Calculated properties

RPBE on rescaled r²SCAN geometries gives a free-standing [110] NW (diameter 0.98 nm) of Al1 Ir1 [Pm-3m, no. 221] (24 atoms per repeat, as Al12Ir12) (remark: not checked against measurements) an energy per atom relative to the bulk crystal at 0 K of 0.795 eV per atom and a surface excess energy based on nominal area at 0 K of 2.28 J m⁻².

HSE06 on r²SCAN geometries predicts that a Zn atom (neighbours O at 1.90, 1.93 and 2.00 Å; nearest metal Zn at 2.94 Å; 2.0 Å from the defect) at an O vacancy (charge +1; the missing O was bonded to 1 Ga and 2 Zn; nearest metals Ga at 1.8 Å, Zn at 2.0 Å, Zn at 2.2 Å, In at 2.9 Å and Ga at 3.4 Å) in a-In–Ga–Zn–O with cation ratio In:Ga:Zn = 5:1:3 (remark: not checked against measurements; a learned potential made the glass; the isotropic part lacks core polarization; this form is never the stable one in HSE06) has an isotropic HFCC of ⁶⁷Zn of 107 MHz, a smallest-magnitude principal value of the ⁶⁷Zn hyperfine tensor of 100 MHz, a principal ⁶⁷Zn HFCC (middle in magnitude) of 102 MHz and a zinc-67 principal hyperfine parameter A of largest magnitude of 120 MHz.

DFT (r2SCAN) gives a Ga atom (bonded to 4 O; 2.37 Å from the defect) at interstitial H (charge -1; as a hydroxyl; nearest metals Ga at 2.4 Å, In at 2.4 Å, Ga at 2.4 Å, In at 2.7 Å and Ga at 2.7 Å) in amorphous In-Ga oxide (In:Ga = 2:1) (remark: such values missed their lab check; a learned potential made the glass; the structure isn't a minimum in HSE06; metals trap two of the electrons, and in HSE06 such forms are almost never as stable as charge +1) a NQCC C_Q for Ga-71 of 23.2 MHz and a quadrupolar asymmetry of 0.47.

r²SCAN + spin-orbit coupling + Boltzmann transport predicts that δ-Pd2Al3 [P-3m1] (remark: the same calculation in r2SCAN missed its lab check) has a ρph along the a axis at 295 K of 5.64 micro-ohm cm, an electrical resistivity due to phonon scattering at 295 K, current along c of 8.04 micro-ohm cm and a direction-averaged phonon-limited resistivity at 295 K of 6.27 micro-ohm cm.

rev-vdW-DF2//r²SCAN+rVV10 predicts that H2O on C-type (bixbyite) Y2O3(111) after fluorination to 9.3 F per square nanometre (coverage 0.52 per nm², intact) (remark: not checked against measurements; one of several forms of this termination) has an E_ads (negative for stable adsorption) of -0.77 eV.

DFT (r2SCAN) predicts that an O vacancy in corundum (Al2O3) (net spin 0 μB at charge +2 and 1 μB at charge +1) (remark: such barriers missed their lab check, and real ones can be far lower) has a classical thermal barrier for electron capture from the 1D configuration-coordinate model, starting charge state +2 of 1.65 eV, a Marcus-theory energy barrier to electron capture, initial charge +2 of 1.47 eV, a classical barrier for hole capture at charge state +1 (configuration-coordinate diagram) of 0.22 eV and a Marcus barrier for valence-band hole capture by the +1 charge state of 0.19 eV.

DD-PBE0 on HSE06 geometries predicts that Ir on Ga's site in InGaZnO4 [P2/m] (Ga and Zn ordered in rows, charge +3, spin 1/2, about Cs symmetry, nucleus: Ir with 5 O at 1.79 to 2.04 Å, part of the defect and with the most spin) (remark: transition-metal guests' couplings missed their lab check; much of the isotropic part may be the PAW potential's error; the PAW potential made test molecules' isotropic parts too large; the orbital term is left out, and may be large; the isotropic part lacks core polarization) has an isotropic ¹⁹³Ir hyperfine coupling a of -74.5 MHz.

PBE0-D3(BJ)//ωB97X-D3(BJ) gives the gas-phase reaction MoO2Br2 + Si(OCH3)(OSiH3)3 → MoO(OSi(OSiH3)3)(CH3O)Br2 (second reactant: a molecular model of a methoxy group; surface modeled: silica) (remark: not checked against measurements) an enthalpy change from reactants to products at 298 K of -61.6 kJ/mol.

ωB97M-V//r²SCAN+rVV10 predicts that TiI4 adsorbed on the amorphous SiO2 surface carrying 4.1 OH per square nanometre (coverage 0.69 per nm², intact) (remark: the same calculation in r2SCAN+rVV10 missed its lab check; one small patch, and a learned potential made the glass; the surface is metastable, as it has a lower form) has an E_ads (negative for stable adsorption) of -0.91 eV.

harmonic transition-state theory on r²SCAN+rVV10//rev-vdW-DF2 predicts that the elementary step cyclo[C(CH2CH3)(SiI2)CHCHCHCH]* → cyclo[C(CH2CH3)(SiI)CHCHCHCH]* + I* on the Ni/Si-terminated NiSi(111) surface (remark: the same calculation in rev-vdW-DF2 missed its lab check on barriers) has a decadic logarithm of the forward rate coefficient in s⁻¹ at 200 °C of 12.0, a decadic logarithm of the forward rate coefficient in s⁻¹ at 300 °C of 12.3, a decadic logarithm of the forward rate coefficient in s⁻¹ at 400 °C of 12.6 and a log10 of the site-normalized backward rate constant in s⁻¹ at unit coverages, 300 °C of 6.6.

rev-vdW-DF2 gives the reaction CCCHO* → CHCC* + O* on Mo(111) a breaking C-O bond distance at the TS of 1.96 Å, an imaginary frequency of the transition state (magnitude, rigid slab) of 422 cm^-1, a total net Bader charge of the adsorbed species in the TS geometry of -2.48 e and a zero-point vibrational energy correction to the forward reaction barrier of -0.06 eV.

r²SCAN on r²SCAN+rVV10 geometries predicts that a C atom (bonded to H, 2 C and Hf; one of 9 alike) of intact adsorbed HfCp2Cl2 on bare Ru(0001) (coverage 0.99 per nm²) (remark: at best metastable, as a reacted form is lower) has a Bader effective charge of carbon in the ground state of -0.03 e, a C Bader charge (core-hole state, incl. hole charge) of -1.29 e, a ΔN_Bader of the adsorbate (core-hole state minus ground state, overestimates charge transfer) of 0.74 and a difference between the highest and lowest initial-state C 1s shifts of like atoms of 0.33 eV.